Computed values

Crystal; Space group; System; Method; Separation of the gallium–nitrogen neighbours most extended by the load at 15% applied tensile strain [Å]; Separation of the gallium–nitrogen neighbours most extended by the load at 16.2% applied tensile strain [Å]; Separation of the gallium–nitrogen neighbours most extended by the load at 18% applied tensile strain [Å]; Separation of the gallium–nitrogen neighbours most extended by the load at 21% applied tensile strain [Å]
Ga1 N1; P6₃mc; wurtzite structure, in uniaxial strain normal to (10-10), lateral lattice held; r²SCAN; 2.191; 2.233; 2.311; 2.560